DFT results

According to HSE06, an arsenic-on-oxygen substitution (As_O) in monoclinic Ga2O3 (As relaxed away from the threefold O site next to two tetrahedrally coordinated Ga atoms, charge state -1) has a smallest eigenvalue of the on-site force-constant matrix of As of 12.4 eV/Å², an on-site IFC of As (intermediate axis) of 19.7 eV/Å² and an on-site spring constant k_max of arsenic in the direction of greatest stiffness of 26.9 eV/Å².